Simulation summary

compound, symmetry, theory, r2SCAN gap without SOC [eV]
BaGeF6, Fm-3m, r²SCAN, 7.33